compound	space group	case	theory	remark	result
zinc-blende germanium carbide	F-43m	-1.5% (110) biaxial strain	PBEsol	-	wavenumber of the lowest-lying optical phonon at the Brillouin zone centre (negative if imaginary) 669.2 cm^-1; one-third of the trace of the high-frequency dielectric tensor 7.806; directionally averaged long-wavelength refractive index 2.794
hexagonal LiRuN	P63mc	+2.4% (0001) biaxial strain	PBE	-	mean atomic volume 13.1 Å³/atom
TaWS4	P-6m2	-	SCAN	doubtful: it includes the strain energy of another functional's geometry	formation energy per atom -0.98 eV atom⁻¹
monoclinic Zr7NiSi8	Pm	-	PBEsol	-	DOS near EF (about ±0.4 eV) 0.453 states/eV per atom